Calculated properties

We ran r²SCAN on Te on As's site next to Zn on Ga's site in zinc-blende GaAs in F-43m and found that its ΔE relative to the closest pair (lowest found, q = 0, d = 4.7 Å) is 0.21 eV.
When a Si vacancy defect paired with Al substituting for Si in 4H-silicon carbide is calculated with r²SCAN (remark: Al_Si–v_Si(-4) may not be converged; Al_Si–v_Si can rearrange into a lower defect), the (−3/−4) thermodynamic transition level above the valence band edge is 2.69 eV.
We ran r2SCAN with HSE06 band edges on an Ir vacancy defect in IrSbS in Pbca, #61 and found that its (0/−1) thermodynamic transition level above the valence band edge is 0.89 eV, its (0/−1) thermodynamic transition level below the conduction band edge is 1.20 eV, its (−1/−2) thermodynamic transition level above the valence band edge is 1.42 eV, its (−1/−2) thermodynamic transition level below the conduction band edge is 0.67 eV, its (−2/−3) thermodynamic transition level above the valence band edge is 1.72 eV and its (−2/−3) thermodynamic transition level below the conduction band edge is 0.36 eV.
We ran r2SCAN+rVV10 on the (100) facet of MnNbS<sub>5</sub> in P2<sub>1</sub>/m, #11 (top layer S, then S, S and Nb) and found that its Mn magnetic moment (topmost sites, within atomic spheres) is 2.98 μ_B.
We ran r²SCAN on a neutral Ge vacancy in Y3Co2Ge3 in Cmcm (site 8f at 0 0.12 0.04, Ge-rich) and found that its ΔE<sub>f</sub> is 2.83 eV.
We ran r2SCAN with HSE06 band edges on Gd on Zr's site in ZrO2 in Pca21 and found that its emission FWHM at 300 K for electron capture in charge state 0 is 0.65 eV.
We ran r2SCAN+U+rVV10 on the (11-1) facet of C<sub>4</sub>H<sub>8</sub>K<sub>2</sub>N<sub>4</sub>NiO<sub>10</sub> in P2<sub>1</sub>/c, #14 (top layer K (out of KHO), then O (out of CHON), half a plane of C<sub>2</sub>O<sub>2</sub>, H<sub>2</sub>O<sub>2</sub>, ON, KHO, C, CHN (out of CHON), HO (out of KHO) and HO, from the bulk band edges) and found that its electron affinity (EA) is 2.20 eV.
We ran r²SCAN on the (010) facet of Sr<sub>2</sub>RhSbO<sub>6</sub> in P2<sub>1</sub>/c, #14 (top layer 2 O, then Sr) and found that its E − E<sub>VBM</sub> of occupied surface states is 0.26 eV, its depth of empty surface states below the conduction band minimum is 0.25 eV and its direction-averaged surface stress (tensile positive) is 0.3 N/m.
When a neutral P vacancy defect in chromium diphosphide in C2/m, #12 (Wyckoff position 4i (0.4, 0, 0.1), P-rich limit) is calculated with r²SCAN, the ΔE<sub>f</sub> without atomic relaxation is 1.91 eV.
We ran HSE06 on a Mo vacancy defect in MoFe<sub>2</sub>P<sub>12</sub> in Pbcn, #60 (remark: further charges may be stable) and found that its (0/−1) thermodynamic transition level above the valence band edge is 0.46 eV and its (0/−1) thermodynamic transition level below the conduction band edge is 0.18 eV.
We ran r²SCAN on Fe substituting for Ga in gallium(III) nitride and found that its (0/−1) thermodynamic transition level above the valence band edge is 2.51 eV. Experiment gives GaN (wurtzite, P63mc) a defect level below the conduction band of 0.7 eV (for Fe, deep acceptor).
When the (001) facet of LaAg<sub>2</sub>Si<sub>2</sub> in I4/mmm, #139 (top layer 2 Ag, then Si) is calculated with r²SCAN, the electron work function is 3.89 eV.
We ran r2SCAN with HSE06 band edges on N substituting for Se in Cu<sub>2</sub>HgGeSeS<sub>3</sub> in Cm, #8 (growth conditions most conducive to defect formation) and found that its defect formation enthalpy with the Fermi energy at midgap is 2.82 eV.
When Bi substituting for Ga in indium gallium zinc oxide in R3m, #160 is calculated with r2SCAN with HSE06 band edges (remark: further charges may be stable), the zero-phonon line for hole capture in charge state 0 is 1.52 eV, the reorganization energy for hole capture by the q = 0 defect is 0.74 eV, the mean energy of the phonons coupled to hole capture by a centre of charge 0 is 62 meV, the lower bound on the electron–phonon coupling strength (Huang–Rhys S) for hole capture at defect charge 0 is 11.9, the classical hole capture barrier (q = 0) is 0.21 eV and the photoluminescence peak energy for radiative recombination of a valence-band hole with the defect in charge state 0 is 0.78 eV.
When a neutral Sr vacancy defect in Sr<sub>2</sub>Pd<sub>2</sub>In in C2/c, #15 (Sr-rich) is calculated with r²SCAN, the ΔE<sub>f</sub> without atomic relaxation is 2.59 eV and the change in net magnetic moment is 0.0 μ_B.
We ran r²SCAN on the (101) surface of Ba6Fe8S15 in I4/m (ending in half a plane of S over Fe) and found that its surface energy σ is 0.57 J/m2.